Computed values

1. MnAl(001) [P4/mmm]/GaSe(0001) [P6_3/mmc]: r2SCAN+rVV10 with HSE06 band edges (remark: this method failed a lab check: a barrier's change between two metals on one substrate) electron barrier 1.31 eV, hole barrier 0.480 eV
2. Ag(111) [Fm-3m]/K3As(0001) [P6_3/mmc]: r2SCAN+rVV10 with HSE06 band edges (remark: this method failed a lab check: a barrier's change between two metals on one substrate) electron barrier -0.267 eV, hole barrier 0.996 eV
3. Cr2AlC(0001) [P6_3/mmc]/Sr2Si(001) [Pnma]: r2SCAN+rVV10 with HSE06 band edges (remark: this method failed a lab check: a barrier's change between two metals on one substrate) electron barrier 0.390 eV, hole barrier 0.402 eV
4. W(100) [Pm-3n]/Ca2V2O7(101) [P-1]: r2SCAN+rVV10 with HSE06 band edges (remark: this method failed a lab check: a barrier's change between two metals on one substrate) electron barrier 0.750 eV, hole barrier 3.76 eV
5. Im-3m Na(110) on Cmmm CdUO4(010): r2SCAN+rVV10 with HSE06 band edges (remark: this method failed a lab check: a barrier's change between two metals on one substrate) electron barrier 0.744 eV, hole barrier 2.76 eV
6. Cu(110) [Fm-3m]/ZrO2(101) [P4_2/nmc], fit 2: r2SCAN+rVV10 with HSE06 band edges (remark: this method failed a lab check: a barrier's change between two metals on one substrate) electron barrier 1.38 eV, hole barrier 4.31 eV; vs lab value: Cu on ZrO2: Schottky barrier for electrons = 3.25 eV (ALD film on (100) Si, internal photoemission)
7. PdHg(111) [P4/mmm]/ZnAl2Te4(100) [I-4]: r2SCAN+rVV10 with HSE06 band edges (remark: this method failed a lab check: a barrier's change between two metals on one substrate) electron barrier 1.45 eV, hole barrier 0.745 eV
8. Ta(110) [Im-3m]/RbDyO2(0001) [R-3m]: r2SCAN+rVV10 with HSE06 band edges (remark: this method failed a lab check: a barrier's change between two metals on one substrate; 4f levels left out) electron barrier 4.31 eV, hole barrier 0.724 eV
9. Au(111) [Fm-3m]/Bi2TeO6(111) [Cmce]: r2SCAN+rVV10 with HSE06 band edges (remark: this method failed a lab check: a barrier's change between two metals on one substrate) electron barrier 0.620 eV, hole barrier 2.35 eV
10. Nb(110) [Im-3m]/MoS2(0001) [R3m]: r2SCAN+rVV10 with HSE06 band edges (remark: this method failed a lab check: a barrier's change between two metals on one substrate) electron barrier 0.626 eV, hole barrier 0.785 eV
11. Ti(0001)/1L HfSe2 contact: r2SCAN+rVV10 with HSE06 band edges (remark: the sheet didn't stay whole; this method failed a lab check: a barrier's change between two contacts, against spectra) electron barrier 0.426 eV, hole barrier 0.710 eV
12. Cmcm ZrSi2(001) on Immm Li2PdO2(001): r2SCAN+rVV10 with HSE06 band edges (remark: this method failed a lab check: a barrier's change between two metals on one substrate) electron barrier 0.853 eV, hole barrier 2.39 eV
13. NbRh3(110) [Pm-3m]/CaF2(110) [Fm-3m]: r2SCAN+rVV10 with HSE06 band edges (remark: this method failed a lab check: a barrier's change between two metals on one substrate) electron barrier 2.88 eV, hole barrier 6.61 eV
14. P6/mmm YB2(10-11) on I4/mmm Na2HgO2(110), fit 4: r2SCAN+rVV10 with HSE06 band edges (remark: this method failed a lab check: a barrier's change between two metals on one substrate) electron barrier -0.0834 eV, hole barrier 2.87 eV
15. Cmcm SrSn(001) on I4/mcm RbN3(100): r2SCAN+rVV10 with HSE06 band edges (remark: this method failed a lab check: a barrier's change between two metals on one substrate) electron barrier 1.94 eV, hole barrier 3.62 eV
16. Ta3Al2C(110) [P4_132]/CaO(100) [Fm-3m], fit 2: r2SCAN+rVV10 with HSE06 band edges (remark: this method failed a lab check: a barrier's change between two metals on one substrate) electron barrier 1.22 eV, hole barrier 4.09 eV